HSE06 gives Ag in an interstitial position (Ag_{i}) in AlInP2 (space group P-4m2) (remark: a lower state may be missing; a charge may not be stable; a further charge may be stable; this method missed its lab check) a highest stable charge of 1 e and a lowest stable charge of -1 e.
optB88-vdW//rev-vdW-DF2 predicts that the reaction SiH4* → SiH3* + H* on Si-terminated IrSi(011) (axes b < a < c) precovered with 4.4 PF3 per nm² (1.57 nm² cell) (remark: the same calculation in rev-vdW-DF2 missed its lab check on clean surfaces' barriers; the saddle is mainly another motion than the bond's breaking) has an activation barrier from the adsorbed reactant of 0.21 eV and an energy of the transition state relative to the gas-phase reactant of -0.14 eV.
HISS predicts that As on Al's site near the interface of Al2O3 on cation-terminated In0.5Ga0.5As(001) (1.5 Å into the amorphous Al2O3 from interface 1, the upper cation-terminated (001) face of In0.5Ga0.5As against Al2O3, at a site bonded to 4 O, Fermi level at the VBM of In0.5Ga0.5As, against grey As and fcc Al) (remark: one site in one model; a hybrid's energy for a metal is a doubtful reference; not checked against measurements) has a formation energy (charge 0) of 4.29 eV.
r2SCAN on r2SCAN+rVV10 geometries gives an O atom (in C3H9O4Si; bonded to C and Si; accepting an H bond from O) of the adsorbed product of the step O-SiHMe(OEt)* + O3 → O-SiH(OEt)(OOOMe)* (earlier: SiHMe(OEt)2 binds at O-H and loses OEt as EtOH) on α-cristobalite SiO2(101) with 4.9 Q³ silanols/nm² (adsorbate coverage of 0.61 per nm²) (remark: the product may have lower forms) a Bader charge of O (ground state) of -1.38 e, a Bader charge of O (with the core hole, counting its charge) of -0.79 e and an adsorbate's gain of Bader electrons with the core hole (which overstates the charge transfer) of 0.11.
PBEsol gives polar orthorhombic (Pca21) Hf0.5Zr0.5O2 with Mg on 6.25% of the cation sites and Nb on 12.5% of the cation sites (zero stress, single Hf13Zr13Nb4Mg2O64 SQS cell, homogeneous polarization switching with polar and spacer layers interchanged) (remark: the same calculation in r2SCAN+rVV10 missed its lab check; real films switch at far lower fields) an intrinsic coercive field from the path's steepest slope (forward) of 8.7 MV/cm and an intrinsic coercive field from the path's steepest slope (backward) of 9.4 MV/cm.
ωB97M-V/C-PCM//B3LYP-D4 predicts that the aqueous cleavage of the Al-O bond of Al(OH)2(H2O)-OAl(OH)2(H2O) (a cluster model of Al2O3) by H2O2 (keeping its O-O bond) (3 further explicit waters, etchant at 1 mol/L, a path on which the metal first binds the new group) (remark: this method missed its lab check; the change with temperature is unreliable; the metal has fewer neighbors than in many solids, so may react far more easily than its film; the metal may hold too few waters; ωB97M-V's barriers on metals are below measured ones; forms with a further bridge, which can be much lower, were left out) has a log10 of the Eyring rate per bond in s⁻¹ (80 °C, 1 mol/L of etchant) of 4.7.
B3LYP-D4/C-PCM predicts that the second intermediate in the aqueous cleavage of the Si-N bond of Si(CH2SiH3)(OH)2-NHSiH3 (a cluster model of SiCN) by HO2⁻ (keeping its O-O bond) (3 further explicit waters, etchant at 1 mol/L, associative path; at this point: adduct) has a Si-N distance (bond to the leaving group) of 2.185 Å.
HSE06 predicts that the B-Mg pair (BC–MgSi) in 4H-SiC (quasi-cubic (k) C and Si sites, total magnetic moment 0 μ_B for q = -1 and 1 μ_B for q = -2, metastable configuration for q = -1) (remark: such energies were too low in their lab check) has a vertical emission energy if radiative (electron capture at charge -1) of 0.88 eV, a vertical photoionization energy (electron release from charge -2) of 1.71 eV, a vertical emission energy if radiative (hole capture at charge -2) of 1.43 eV and a vertical photoionization energy (hole release from charge -1) of 2.26 eV.
DD-PBE0 on r2SCAN geometries predicts that an extra Al atom in amorphous sp²-bonded BN (charge +3, Fermi level at mid-gap, mean over cells' lowest sites) (remark: not checked against measurements; the glass is a bond-switching model; the glass settled further in some cells; charge or spin leaves the guest in some cells; an electronic state is unsure) has a solution energy (against a free Al atom) of -2.65 eV.
transition-state theory on HSE06-D3(BJ) on r2SCAN+rVV10 geometries gives one fluorine atom on suspended defect-free monolayer 1H-MoS2 (remark: not checked against measurements; bonds of the sheet break open; the atom probably desorbs more easily than it passes; rough, by a factor of ten or more; no tunnelling) a log10 of the rate of crossing the barrier through the sheet in s⁻¹ (from where it lands, 25 °C) of -44.8 and a log10 of the rate of crossing the barrier through the sheet in s⁻¹ (from where it lands, 400 °C) of -13.3.
r2SCAN+rVV10 predicts that the etch step *TaF3 + *F → TaF4(g) (the Ta is an adatom, and takes F from the terrace) on Ta(110) whose terrace holds 3.3 F atoms per nm² (periodic surface cell, 1.23 nm² in area) (remark: not checked against measurements; the initial surface has a lower form) has a reaction energy (to the adsorbed products, before desorption) of 0.08 eV and a reaction energy (to the adsorbed product in its lowest form found) of -0.19 eV.
HSE06 gives Ga on Ge's site next to In on Ge's site in diamond-cubic Ge (space group Fd-3m) (net spin 1 μB at charge -1 and 0 μB at charge -2) (remark: the pair isn't bound at some charges; such values missed their lab check) an effective phonon energy (charge -1, along the -1/-2 configuration coordinate) of 15 meV, a relaxation energy (charge -2, from the geometry of charge -1) of 0.16 eV, a Huang Rhys factor (charge -2, from the geometry of charge -1) of 9.2, an effective phonon energy (charge -2, along the -1/-2 configuration coordinate) of 18 meV and an emission width at 0 K (electron capture at charge -1) of 0.13 eV.
r2SCAN predicts that interstitial H in amorphous In2O3 (in cells of 150 atoms) (charge -1, with H bonded to In at 1.73 Å, In at 2.02 Å, and 2.51 Å from the nearest O) (remark: a learned potential made the glass; this method's wavenumbers just missed their lab check) has a highest harmonic wavenumber of H of 1858 cm-1 and a Bader charge of H of -0.42 e.
r2SCAN predicts that an O atom (bonded to 1 Ga and 2 Zn; 2.47 Å from the defect) at an O vacancy holding one H (charge -1; as H on metal; the missing O was bonded to 1 Ga and 3 Zn; nearest metals Zn at 1.7 Å, Ga at 1.9 Å, Zn at 1.9 Å, Zn at 2.0 Å and Zn at 3.5 Å) in amorphous Ga-Zn oxide (Ga:Zn = 1:2) (remark: not checked against measurements; a learned potential made the glass; it may ionize in a larger cell; metals trap two of the electrons, and in HSE06 such forms are almost never as stable as charge +1; without the cell's charged background, about 0.2 eV higher per unit of positive charge; with the core hole its sign may differ) has an initial-state O 1s binding-energy shift (relative to its element's mean in the defect-free film) of -0.10 eV and an initial-state O 1s binding-energy shift (relative to the same atom without the defect) of 0.16 eV.
r2SCAN predicts that Sc diffusion along the Σ11 (113)[1-10] symmetric tilt grain boundary in fcc Rh (remark: this method missed its lab check) has a migration barrier of the pair of substitutional Sc and a vacancy on Rh sites (along [1-10]) of 1.65 eV and a migration barrier of the pair of substitutional Sc and a vacancy on Rh sites (along [33-2]) of 2.38 eV.
rev-vdW-DF2//r2SCAN+rVV10 gives the (0001) face of hexagonal La2O3, initially bare, after each of 5.8 O per nm² is replaced by 2 F (periodic surface cell, 1.20 nm² in area) (remark: a rebuilt layer, which a real surface needn't reach; the slab may be too thin) a shift of the vacuum level from the unmodified surface (against the potential deep in the slab) of -0.30 eV.
PBEsol ΔSCF on HSE06 geometries predicts that a Ga atom (bonded to 1 O at 1.86 Å, 1 Cl at 2.22 Å and 2 As at 2.41 to 2.42 Å; bonded to the added Cl; 0.8 Å into the GaAs from the interface) at a Ga dangling bond (backed by two As and one O) with added Cl (charge 0; 0.2 Å into the GaAs from the interface) in a stack of Al2O3 on gallium-terminated (001) GaAs (remark: atoms' shifts narrowly missed their lab check; one small model of the interface) has a core-level Ga 2p binding-energy shift (relative to the same atom without the defect) of 0.40 eV, an initial-state part of the Ga 2p shift (relative to the same atom without the defect) of 0.35 eV and a final-state (screening) part of the Ga 2p shift (relative to the same atom without the defect) of 0.05 eV.
HSE06 on r2SCAN geometries gives an O atom (bonded to 2 In, 1 Ga and 1 Zn; 2.98 Å from the defect) at an O vacancy holding one H (charge +1; as H on metal; the missing O was bonded to 3 In and 1 Ga; nearest metals Ga at 1.9 Å, In at 2.3 Å, In at 2.5 Å, In at 2.8 Å and In at 3.5 Å) in amorphous In-Ga-Zn oxide (In:Ga:Zn = 10:1:1) (remark: such values missed their lab check; a learned potential made the glass) a quadrupole coupling C_Q of ¹⁷O of 3.35 MHz.
r2SCAN-D4/SMD//B3LYP-D4 with no outer waters predicts that the aqueous conversion of [Fe(C3H2O4)3]³⁻ (octahedral, sextet, ligand bound by 6 carboxyl O) to [Fe(C3H2O4)3(H2O)]³⁻ (octahedral, sextet, ligand bound by 5 carboxyl O) (balanced by liquid water; ligand, in any protonation state: malonate) (remark: not checked against measurements) has a standard Gibbs energy change at 25 °C of 27.8 kJ/mol.
RPBE//rev-vdW-DF2 gives CH3CH2OH* → CH3CHOH* + H* on Ru(0001) already carrying 5.9 × 10¹⁴ Cl adatoms/cm² (slab area 1.02 × 10⁻¹⁴ cm² per cell) an activation barrier from the adsorbed reactant of 1.28 eV, a reverse activation barrier from the separately adsorbed products of 0.50 eV and an energy of the transition state less that on the clean surface, both relative to the gas of 0.30 eV.
r2SCAN gives interstitially incorporated O close to where the SiO2 film meets the Si(001) substrate in model 2 (0.0 Å into the Si from interface 1, bonded to 2 Si at charge 0, Fermi level at the VBM of Si, against O2 molecules) (remark: one site in one model; the defect moves or rebonds away from this site; not checked against measurements) a formation energy (charge 0) of -4.59 eV.
r2SCAN+rVV10 on rev-vdW-DF2 geometries predicts that an ordered monolayer of the phosphonic acid C6H6F9O3P (R-PO(OH)2 → RPO3H* + ½ H2, R = 1H,1H,2H,2H-perfluorohexyl) on pristine (111) facet of Ir (coverage 3.14 molecules nm⁻², 2 per surface cell) (remark: this kind of calculation missed its lab check; such changes were mostly too negative) has a change in work function on coating of -0.31 eV.
r2SCAN predicts that an In atom (bonded to 5 O; 3.75 Å from the defect) at an O vacancy holding two H (charge +2; as one H on metal and a hydroxyl; the missing O was bonded to 3 In and 1 Zn; nearest metals In at 2.1 Å, In at 2.1 Å, In at 2.6 Å, Zn at 2.9 Å and In at 3.2 Å) in amorphous In-Zn oxide (In:Zn = 2:1) (remark: such values missed their lab check, which had only other elements; a learned potential made the glass) has a quadrupole coupling C_Q of ¹¹⁵In of -105 MHz and a field-gradient asymmetry η of 0.45.
r2SCAN on r2SCAN+rVV10 geometries gives one N2 molecule in a-Sc2O3 (at one cell's bottleneck, in a ring of 4 Sc and 4 O atoms, centred 0.56 Å from the nearest atom of the undisturbed glass, closest contact N to Sc 2.19 Å) (remark: not checked against measurements; a learned potential made the glass; bonds of the glass change; for the intact gas, which may also react with the glass; a lower path may be missing) a barrier to permeation (highest point of the easiest path through the glass, relative to the free gas) of 4.49 eV and a barrier to diffusion (highest point of the easiest path through the glass, relative to the lowest site) of 2.27 eV.